r2SCAN run on indium tantalate (C2/m), ε_[010] = -0.75%, uniaxial finished: lowest optical phonon at the zone centre (negative if imaginary) = 72.22 cm⁻¹, mean electronic relative permittivity = 3.920, long-wavelength refractive index (mean over directions) = 1.980